Simulation summary

- MoPdPt in Cmmm, 1 + 1 superlattice: AM05 calculated band-gap energy 0.00 eV
- ScCoBC in Pmm2, 2 + 2 superlattice: HISS calculated band-gap energy 0.00 eV
- Hf8VMo in P21/m, superlattice, 2/2 stacking: hybrid DFT (HSE06) calculated band-gap energy 0.00 eV
- Ba2Ca4SeTe5 in C2/m: LC-ωPBE calculated band-gap energy 6.62 eV
- Hf2ZrSnS7Te in Cm, superlattice, 1/1 stacking: rev-vdW-DF2 calculated band-gap energy 0.00 eV
- Sc3Hf in P21/m: TM calculated band-gap energy 0.00 eV
- Ni2Pd2Si in Cmm2, superlattice, 2/2 stacking: DFT (r2SCAN) calculated band-gap energy 0.00 eV
- BaAg2SbAs in I4mm, superlattice, 1/1 stacking: HSE12s calculated band-gap energy 0.00 eV
- MoBO4 in I-4: DFT (PBEsol) calculated band-gap energy 0.28 eV
- NbSeS in P-3m1, superlattice, 4/4 stacking: vdW-DF calculated band-gap energy 0.00 eV
- FeRuN4 in P2/m, superlattice, 1/1 stacking: hybrid DFT (HSE06) calculated band-gap energy 0.00 eV
- Ba2Mg4Au2ZnCd in P4mm, superlattice, 2/2 stacking: hybrid DFT (HSE06) calculated band-gap energy 0.00 eV
- NaTbSe2 in R-3m: PBE0 calculated band-gap energy 1.64 eV
- TaIr5 in C2/m: HISS calculated band-gap energy 0.00 eV
- Mg4Ag6InHg in P21/m, superlattice, 2/2 stacking: hybrid DFT (HSE06) calculated band-gap energy 0.00 eV
- ZrWSe4 in R3m, superlattice, 1/1 stacking: HISS calculated band-gap energy 0.00 eV